DFT results

r2SCAN+rVV10 predicts that gadolinium-doped AlN, rocksalt phase, doping level 8.33% of cation sites (no applied stress, one SQS realization with cell contents Al44Gd4N48) has a mean Bader charge on Al atoms of 2.53 e, a mean Bader charge on Gd atoms of 1.88 e and a mean Bader charge on N atoms of -2.48 e.
ωB97M-V//ωB97X-D3(BJ) predicts that the gas-phase dissociative electron attachment e⁻ + YOCl → YCl⁻ + O (remark: not checked against measurements) has a 0 K thermochemical limit for the reaction of 5.98 eV.
LDA gives 5L WSe2 (AbA/CaC/AbA/CaC/AbA stacking) (stacking notation starts at the bottom, capitals mark anions) (remark: not checked against measurements) a unit-cell parameter frozen at the single-layer value of 3.252 angstrom, an electrostatic potential step Δφ across the slab (vacuum above minus below) of 0.0 mV and a 2D polarization P_z (+z upward, normal to the layers) of 0.000 pC/m.
r²SCAN predicts that an O atom (bonded to 3 In and 1 Ga; 2.86 Å from the defect) at interstitial H (charge -1; as H on metal; nearest metals In at 1.8 Å, In at 2.2 Å, Ga at 2.6 Å, In at 2.8 Å and In at 3.4 Å) in a-In–Ga–Zn–O with cation ratio In:Ga:Zn = 3:1:1 (remark: not checked against measurements; a learned potential made the glass; usually not the lowest form at this charge; includes a lasting rearrangement of the glass; without the cell's charged background, about 0.2 eV higher per unit of positive charge; with the core hole its sign may differ) has an O 1s BE shift (initial state only) vs. mean O BE of the defect-free film of 0.71 eV and an O 1s binding energy shift in the initial-state approximation, relative to the same atom without the defect of 0.16 eV.